Simulation summary

According to r²SCAN, BeRh2Ti (Fm-3m, No. 225) has an electron transport relaxation time τ_tr at 300 K (Drude model, r2SCAN, incl. any SOC correction) of 99.0 fs, a ρ_ph(77 K) from Ziman's resistivity formula of 1.23 μΩ-cm, a plasma frequency ω_p (r²SCAN, with any spin-orbit correction) of 2.20 eV, a phonon-limited TCR at 300 K (r2SCAN, including any SOC correction) of 0.395 % per K, a ρ_max/ρ_min over directions (r2SCAN, SOC-corrected where applicable) of 1.00 and a phonon-limited resistivity at 300 K along the most conductive direction (r2SCAN, with any spin-orbit correction) of 10.22 μΩ-cm.